DFT results

hydrolytic Ti–N bond cleavage with H3O⁺ in acidic aqueous solution (oxidised titanium nitride surface modelled as a Ti(OH)3-NHTi(OH)3 cluster), explicit solvation by 3 extra waters, 1 molar etchant, hydrolytic mechanism / r²SCAN-D4/SMD//B3LYP-D4 (remark: this method missed its lab check; includes the metal's uptake of water; the metal may hold too few waters; forms with a further bridge, which can be much lower, were left out) / relative Gibbs energy of the pre-reactive complex (25 °C, separated reactants as zero) -37.1 kJ mol⁻¹ / ΔG‡ (Ti–N cleavage, 25 °C, vs. separated reactants) -6.9 kJ mol⁻¹ / product-complex free energy at 25 °C, referenced to the free reactants -82.5 kJ mol⁻¹
organosilicate glass (SiCOH) with CH3/Si = 1/3 (Si30C10O55H30 model), reaction Si-O + NH3 → Si-NH2 + H-O of one molecule with one Si-O bond, attack on the Si of an SiO4 unit at one 1.62 Å bond chosen for a low saddle point, leaving O shared by 2 Si with a bridging angle of 122° / rev-vdW-DF2 on r²SCAN+rVV10 geometries (remark: the same calculation in r2SCAN+rVV10 missed its lab check on reaction energies; the glass is a bond-switching model) / energy of reaction from the separated gas molecule and glass, negative when energetically favored 0.22 eV
clean (111) surface of rhodium, reacted InCl3 (split into ClIn (on Rh) and 2 × Cl (on Rh)), adsorbate coverage of 1.01 per nm² / r²SCAN on r²SCAN+rVV10 geometries (remark: other products may be lower) / surface work function in the presence of the adsorbate 5.57 eV
gaseous CrO, name: chromium monoxide / PBE0-D3(BJ)//ωB97X-D3(BJ) (remark: not checked against measurements) / first vertical ionization energy 8.24 eV / EA_vert 0.93 eV
gaseous Ru(SiH3)2(CH3)Cp(CO) / ωB97X-D3(BJ) / μ 4.12 D
H-terminated Si0.5Ge0.5(100)-(2×1) surface with one H per dimer atom, etch step (*Ge)SiF3 + HF(g) → *GeH + SiF4(g) (HF breaking the last Si-Ge back bond; once the site has reacted with 2 HF), Si site with initial d(Si–F) = 1.58, 1.59, 1.59 Å and d(Si–Ge) = 2.37 Å, 1.22 nm² supercell / RPBE//r²SCAN+rVV10 (remark: r2SCAN+rVV10 missed its lab check on barriers; one random arrangement of the alloy) / intrinsic barrier from the adsorbed state 1.54 eV / energy of the TS referenced to the separated reactants 1.53 eV / reverse barrier height referenced to the adsorbed products 2.89 eV
Ca2In (space group Pnma, No. 62), DFT-r2SCAN optimised structure, b0 < a0 < c0 / r²SCAN / ρλ along the a axis at constant λ 35.8 ×10⁻¹⁶ Ω m² / ρλ along the b axis at constant λ 32.4 ×10⁻¹⁶ Ω m² / ρλ along the c axis at constant λ 64.2 ×10⁻¹⁶ Ω m² / ρ·λ (constant-MFP model, with ρ taken as 3/Tr σ) 40.3 ×10⁻¹⁶ Ω m²
beta-Ga2O3 (space group C2/m), S on O's site, on the 4i site with 3 Ga neighbours at a mean 1.91 Å / r²SCAN with HSE06 band edges (remark: a further charge may be stable) / highest stable charge q 6 e / lowest stable defect charge state 0.00 e
bare tungsten(110), reaction Mo(CO)6 → Mo(CO)5* + CO* at a full inhibitor layer of trimethoxy(propyl)silane (bound by Si(nPr)(OMe)3 → SiC5H13O2* + CH2O* + ½ H2; 2.0 per nm²), 1.48 nm² supercell, gas pressure 10 Pa / transition-state theory on rev-vdW-DF2//r²SCAN+rVV10 (remark: not checked against measurements; a higher saddle may lie on the way; the inhibitors move aside, over an unknown barrier; with estimated vibrations) / log10(r_fwd / s⁻¹) per site at 250 °C, reverse reaction neglected 4.2
gas-phase reaction YFCl2 → YCl2 + F / ωB97M(2)//PBE0-D3(BJ) (remark: not checked against measurements) / BDE_298 651.3 kJ mol⁻¹
SiHF2I⁺ → H⁺ + SiF2I in the gas phase / ωB97M-V//ωB97X-D3(BJ) (remark: not checked against measurements) / reaction energy for dissociation at 0 K 7.48 eV
HF-adsorbed β-Si3N4(0001) (1.3 HF per nm², starting termination 6.0 F and 6.0 NH per nm²), in-plane supercell area: 1.50 nm2 / r²SCAN+rVV10 (remark: a rebuilt layer, which a real surface needn't reach; from a provisional projection) / mean ICOHP in the starting surface of the silicon–nitrogen back bonds that remain intact, surface Si subsequently bonded to 1 added F -8.06 eV / avg. ICOHP (Si–N back bonds, intact), after modification, surface Si bound to 1 added F -8.40 eV